Crystal	Case	Theory	Remark	Vertical trap level E_T − E_V(a-Si3N4) for charge 0 → -1 [eV]	Energy gained by relaxing the defect in charge state -1 from the geometry of charge state 0 [eV]	Vertical trap level E_T − E_V(a-Si3N4) for charge -1 → 0 [eV]	Energy gained by relaxing the defect in charge state 0 from the geometry of charge state -1 [eV]	Mass-weighted displacement ΔQ between charge states 0 and -1 [amu^½ Å]
N vacancy near the interface of SiO2 on Si3N4 (model 2)	a-Si3N4 side, 4.9 Å from interface 2, site with 3 Si nearest neighbors	HSE06	one site in one model; a metastable level; not converged with the cell's size; this method missed its lab check; includes rebonding	3.62	1.54	0.81	1.26	4.0